With DFT-r2SCAN, we obtain for Hf substituting for Si at the (110) antiphase boundary in SiC (#216) (after in-plane rigid-body translation from the ideal configuration, in the 0 charge state) (remark: not checked against measurements; the reference site may not be converged) a segregation energy (on the site nearest the fault plane, negative if bound) of 0.693 eV and a segregation energy (on the lowest site near the fault, negative if bound) of -0.488 eV.